Formula, Space group, Theory, Result
MnSnTeO6, P321, r2SCAN+U, shortest Te–O bond length 1.92 Å; shortest Sn–O bond length 2.05 Å; shortest Mn–O bond length 2.12 Å
MgBe2TeO6, C2/c, r2SCAN, shortest Be–O bond length 1.62 Å; shortest Te–O bond length 1.88 Å; shortest Mg–O bond length 1.99 Å